DFT results

| Crystal | Symmetry | System | Theory | Surface energy [J/m2] |
|---|---|---|---|---|
| Zr2ZnC | Cmcm, no. 63 | (0 0 1) facet, 9.1 Å thin film | PET-OMAD-S (machine-learned potential) | 1.7 |